Calculated properties

Within r2SCAN+rVV10, Y5TeSe4 (No. 166) is found to have a ρ of 5.98 g cm⁻³, an energy relative to competing phases of 29 meV/atom, an energy of cohesion of 5.44 eV atom⁻¹ and a DOS(E_F) of 0.54 per eV per atom.

Within r2SCAN, CdPt4Pd4 (No. 139) is found to have a ρ of 15.76 g cm⁻³, an energy relative to competing phases of 12 meV/atom, an energy of cohesion of 4.62 eV atom⁻¹ and a DOS(E_F) of 1.13 per eV per atom.

PtLu2Si2 (No. 12) was studied in r2SCAN, where its ρ equals 10.67 g cm⁻³, its energy relative to competing phases equals 19 meV/atom, its energy of cohesion equals 5.82 eV atom⁻¹ and its DOS(E_F) equals 0.44 per eV per atom.

Within r2SCAN, HfNbGaC (P-3m1) is found to have a ρ of 9.58 g cm⁻³, an energy relative to competing phases of 35 meV/atom, an energy of cohesion of 6.53 eV atom⁻¹ and a DOS(E_F) of 0.28 per eV per atom.

Mn2Mo3O8 (P63mc) was studied in r2SCAN, where its ρ equals 5.90 g cm⁻³, its energy relative to competing phases equals -54 meV/atom and its energy of cohesion equals 5.65 eV atom⁻¹. Experimentally, it has a density of 5.75 g/cm³ (pycnometry).

magnesium iodate (Mg(IO3)2) (No. 4) was studied in r2SCAN, where its ρ equals 4.65 g cm⁻³, its energy relative to competing phases equals -116 meV/atom and its energy of cohesion equals 3.36 eV atom⁻¹.

Within r2SCAN, Co2Tm3Si3 (No. 63) is found to have a ρ of 8.48 g cm⁻³, an energy relative to competing phases of -1 meV/atom and a DOS(E_F) of 0.34 per eV per atom.

Ni5NaAs3 (No. 63) was studied in r2SCAN, where its ρ equals 6.93 g cm⁻³, its energy relative to competing phases equals -14 meV/atom, its energy of cohesion equals 4.02 eV atom⁻¹ and its DOS(E_F) equals 0.48 per eV per atom.

Within r2SCAN, W5NbLa36O72 (No. 2) is found to have a ρ of 6.51 g cm⁻³, an energy relative to competing phases of 9 meV/atom, an energy of cohesion of 6.94 eV atom⁻¹ and a DOS(E_F) of 0.22 per eV per atom.

Within r2SCAN, V7Ti4NiO28 (No. 146) is found to have a ρ of 2.77 g cm⁻³, an energy relative to competing phases of 79 meV/atom and an energy of cohesion of 5.91 eV atom⁻¹.

AgHoTe2 (No. 113) was studied in r2SCAN+rVV10, where its ρ equals 7.62 g cm⁻³ and its energy relative to competing phases equals -1 meV/atom. As measured, AgHoTe2 (trigonal, CuScS2 type, P3m1) has a density of 7.8 g/cm³ (X-ray).

Within r2SCAN, Sr4Ru2O9 (P321) is found to have a ρ of 5.30 g cm⁻³, an energy relative to competing phases of -50 meV/atom and an energy of cohesion of 5.34 eV atom⁻¹.

AgNb2Se4 (P3m1) was studied in r2SCAN, where its ρ equals 6.60 g cm⁻³, its energy relative to competing phases equals 38 meV/atom, its energy of cohesion equals 4.52 eV atom⁻¹ and its DOS(E_F) equals 0.49 per eV per atom.

Within r2SCAN, V64C15S (I-4m2) (no spin) is found to have a ρ of 6.05 g cm⁻³, an energy of cohesion of 5.45 eV atom⁻¹ and a DOS(E_F) of 0.509 per eV per atom.

Within r2SCAN, PdSrBa2 (No. 62) is found to have a ρ of 4.43 g cm⁻³, an energy relative to competing phases of 47 meV/atom, an energy of cohesion of 2.81 eV atom⁻¹ and a DOS(E_F) of 0.79 per eV per atom.

Within r2SCAN, Pt3Ni2 (No. 2) is found to have a ρ of 17.03 g cm⁻³, an energy relative to competing phases of 40 meV/atom, an energy of cohesion of 5.36 eV atom⁻¹ and a DOS(E_F) of 0.83 per eV per atom.

Zr3YO (No. 221) was studied in r2SCAN, where its ρ equals 6.34 g cm⁻³, its energy relative to competing phases equals 257 meV/atom, its energy of cohesion equals 5.84 eV atom⁻¹ and its DOS(E_F) equals 0.90 per eV per atom.

HfSe5 (No. 63) was studied in r2SCAN+rVV10, where its ρ equals 6.10 g cm⁻³, its energy relative to competing phases equals 29 meV/atom, its energy of cohesion equals 4.12 eV atom⁻¹ and its DOS(E_F) equals 0.00 per eV per atom.

HgCsTe (No. 12) was studied in r2SCAN, where its ρ equals 5.15 g cm⁻³, its energy relative to competing phases equals 78 meV/atom and its energy of cohesion equals 1.86 eV atom⁻¹.

Within r2SCAN, Pt5CaSi12 (No. 12) is found to have a ρ of 7.46 g cm⁻³, an energy relative to competing phases of 34 meV/atom, an energy of cohesion of 5.28 eV atom⁻¹ and a DOS(E_F) of 0.16 per eV per atom.

Within r2SCAN, PdNiCuO4 (No. 91) is found to have a ρ of 6.63 g cm⁻³, an energy relative to competing phases of 22 meV/atom, an energy of cohesion of 4.22 eV atom⁻¹ and a DOS(E_F) of 0.48 per eV per atom.

Within rev-vdW-DF2, yttrium monochloride (YCl) (No. 166) is found to have a ρ of 3.75 g cm⁻³ and a DOS(E_F) of 0.87 per eV per atom.

Within r2SCAN, Ruddlesden-Popper TiEu2O4 is found to have a ρ of 7.43 g cm⁻³, an energy relative to competing phases of -8 meV/atom, an energy of cohesion of 6.28 eV atom⁻¹ and a DOS(E_F) of 0.37 per eV per atom.

Ni3Co2Th (No. 191) was studied in r2SCAN, where its ρ equals 10.59 g cm⁻³, its energy relative to competing phases equals 83 meV/atom, its energy of cohesion equals 5.06 eV atom⁻¹ and its DOS(E_F) equals 0.78 per eV per atom.